RuAu7 in I4/mmm
functional: SevenNet-0 (machine-learned potential)
remark: doubtful
formation energy per atom: 0.2 eV per atom

orthorhombic Au₂U in Cmcm
functional: HSE06
remark: doubtful
formation energy per atom: -0.5 eV per atom

Pb2Ti2O5 in P4/mmm
functional: GGA-PBEsol
formation energy per atom: -2.1 eV per atom

triclinic AlGaMgSe₂TeS in P1, 50% unlike-species pairs, P1 ordering
functional: PET-MAD-S 1.6 (machine-learned potential)
formation energy per atom: -1.0 eV per atom